Computed values

formula  symmetry  theory  remark  E_f [eV/atom]
GeSb₂Se₂Te₂  R3m  PET-OMat-S (machine-learned potential)  doubtful: it includes the strain energy of another functional's geometry  -0.14